DFT results

| formula | symmetry | system | theory | result |
|---|---|---|---|---|
| magnesium tin nitride | Pna2$_1$ | - | r2SCAN+rVV10 | calculated density 5.14 g/cc; formation energy ΔE$_{cp}$ relative to the most competing phases -141 meV atom⁻¹; atomization energy per atom 4.28 eV per atom |
| AgNaSb | P4/nmm | - | DFT (r2SCAN) | calculated density 5.65 g/cc; formation energy ΔE$_{cp}$ relative to the most competing phases 36 meV atom⁻¹; atomization energy per atom 2.43 eV per atom; density of states at the Fermi energy 0.40 per eV per atom |
| AlMo$_2$Ti | Fm-3m | - | DFT (r2SCAN) | calculated density 7.19 g/cc; formation energy ΔE$_{cp}$ relative to the most competing phases 336 meV atom⁻¹; atomization energy per atom 4.86 eV per atom; density of states at the Fermi energy 1.43 per eV per atom |
| V$_3$Sc$_2$K$_3$O$_{12}$ | Ia-3d | - | DFT (PBEsol) | calculated density 3.36 g/cc |
| NbTiZrAs | Cmcm | - | DFT (r2SCAN) | calculated density 7.09 g/cc; formation energy ΔE$_{cp}$ relative to the most competing phases 71 meV atom⁻¹; density of states at the Fermi energy 0.70 per eV per atom |
| HfTl$_4$Te$_4$ | R-3 | - | r2SCAN+rVV10 | calculated density 8.53 g/cc; formation energy ΔE$_{cp}$ relative to the most competing phases -7 meV atom⁻¹; atomization energy per atom 3.47 eV per atom |
| UCo$_2$O$_6$ | P4$_2$/mnm | no spin | DFT (r2SCAN) | calculated density 7.95 g/cc; atomization energy per atom 5.66 eV per atom |
| PtAs | P6$_3$/mmc | - | DFT (r2SCAN) | calculated density 12.61 g/cc; atomization energy per atom 4.53 eV per atom; density of states at the Fermi energy 0.484 per eV per atom |
| lead palladium oxide | Imma | - | DFT (r2SCAN) | calculated density 9.43 g/cc; formation energy ΔE$_{cp}$ relative to the most competing phases -3 meV atom⁻¹; atomization energy per atom 4.08 eV per atom |
| TcRh3 | P63/mmc | - | DFT (PBEsol) | calculated density 12.39 g/cc; density of states at the Fermi energy 1.01 per eV per atom |
| monoclinic PbZn2PI3 | No. 6 | - | r2SCAN+rVV10 | calculated density 5.37 g/cc; formation energy ΔE$_{cp}$ relative to the most competing phases 102 meV atom⁻¹; atomization energy per atom 2.51 eV per atom |
| Pd$_2$Na$_2$O$_3$ | Imm2 | - | DFT (r2SCAN) | calculated density 4.97 g/cc; formation energy ΔE$_{cp}$ relative to the most competing phases 146 meV atom⁻¹; atomization energy per atom 3.63 eV per atom |
| ZnY$_2$N$_2$S | R-3m | - | DFT (r2SCAN) | calculated density 4.62 g/cc; atomization energy per atom 5.32 eV per atom |
| RbBrClF | Cm | - | r2SCAN+rVV10 | calculated density 3.08 g/cc; formation energy ΔE$_{cp}$ relative to the most competing phases 35 meV atom⁻¹; atomization energy per atom 2.68 eV per atom |
| Ga$_3$InCd | I4mm | - | DFT (r2SCAN) | calculated density 6.77 g/cc; atomization energy per atom 2.32 eV per atom; density of states at the Fermi energy 0.329 per eV per atom |
| PdZr$_2$H$_2$ | I4/mmm | - | DFT (r2SCAN) | calculated density 7.48 g/cc; formation energy ΔE$_{cp}$ relative to the most competing phases 61 meV atom⁻¹; atomization energy per atom 4.62 eV per atom; density of states at the Fermi energy 0.68 per eV per atom |